- Cr2ErSmO8 (F222, orthorhombic): r2SCAN+U shifted to the HSE06 gap a-axis refractive index at 589 nm 2.62, refractive index n along [010] at λ = 589 nm 2.44, c-axis refractive index at 589 nm 2.46
- KFrI2 (R-3m, rhombohedral): r2SCAN+rVV10 shifted to the HSE06 gap ordinary index no at 589 nm (E ⊥ c) 1.77, c-axis refractive index at 589 nm 1.78
- CuRbICl6 (C2, monoclinic): r2SCAN+rVV10 shifted to the HSE06 gap principal refractive index at 589 nm (axis inclined 30° to c) 1.60, 589 nm refractive index along an indicatrix axis inclined at 45° to a 2.14, refractive index n along [010] at λ = 589 nm 2.22
- ZnHgTe2 (I-42d, tetragonal): r2SCAN+rVV10 shifted to the HSE06 gap ordinary index no at 589 nm (E ⊥ c) 3.53, c-axis refractive index at 589 nm 3.45
- C7H11N3O (P21/m, monoclinic): r2SCAN+rVV10 shifted to the HSE06 gap refractive index n along [010] at λ = 589 nm 1.51, RI (589 nm, ⊥ bc plane) 1.65, c-axis refractive index at 589 nm 1.82
- SnPbAg2F8 (P2/m, monoclinic): r2SCAN shifted to the HSE06 gap principal refractive index at 589 nm (axis inclined 31° to c) 1.67, refractive index n along [010] at λ = 589 nm 1.68, 589 nm refractive index along an indicatrix axis inclined at 39° to a 1.70
- WBaF7 (P21/c, monoclinic): r2SCAN+U shifted to the HSE06 gap c-axis refractive index at 589 nm 1.62, a-axis refractive index at 589 nm 1.64, refractive index n along [010] at λ = 589 nm 1.65
- C15H13NO3 (P-1): r2SCAN+rVV10 shifted to the HSE06 gap refractive index at 589 nm nearly normal to the bc plane 1.55, refractive index at 589 nm in a direction 6° from the b axis 2.05, c-axis refractive index at 589 nm 2.26